| compound | space group | case | functional | remark | result |
|---|---|---|---|---|---|
| IrRu2W | P4/mmm, #123 | - | BEEF-vdW | - | formation energy from the elements -0.17 eV atom⁻¹ |
| BaMgPd2Zn2 | P-3m1 | +1% biaxial strain in the (11-20) plane, other dimensions held | WC | - | computed band gap 0.00 eV |
| Zr2SSeTe2 | P3m1, #156 | under an applied pressure of 1 GPa | HSE06+D3(BJ) | without LO-TO splitting | top zone-centre optical mode 310 cm^-1 |
| C15 Laves phase Pt2Ba | - | - | DFT (PBEsol) | - | formation energy from the elements -0.77 eV atom⁻¹ |